First-principles data

Calculations on Pt7Ge3Si (P-6m2) with DFT-PBEsol (remark: doubtful: it relaxed to a cell whose proportions differ from the given one's by over 8%) yield a density of states within about 0.4 eV of the Fermi level of 0.403 states/eV per atom.

With MS1, we obtain for Cu2HgTiS4 (No. 121) (uniaxial strain ε = +0.75% along [100]) a theoretical band gap of 0.4 eV.

Calculations on ZrAl3-type Pd3In (I4/mmm) with DFT (LDA) (remark: doubtful: the average over energy may be far from the value at the Fermi level itself, and can even change the other way) yield a density of states within about 0.2 eV of the Fermi level of 0.519 states/eV per atom.

With DFT-r2SCAN, we obtain for MoIr3 (No. 194) ((0001) plane strained biaxially by -0.5%) an energy relative to the unstrained cell of 1.740 meV/atom and a mean in-plane stress, positive in tension of -3.733 GPa.

Calculations on PbCdSe2 (P4/mmm) with DFT-r2SCAN yield a volume of 24 Å³ per atom.

Calculations on Nb2TaSiGe5 (No. 5) with DFT-r2SCAN yield a volume of 16 Å³ per atom.

With PET-OMat-S (machine-learned potential), we obtain for CoPtNi2Si5 (Imm2) (remark: without LO-TO splitting) a highest zone-center phonon of 405 cm⁻¹.

Calculations on ordered Si0.5Ge0.5O2 (No. 14) (constrained to the TiGeO4 lattice) with DFT-r2SCAN yield a hole mass (harmonic mean over directions) of 1.448 m_e.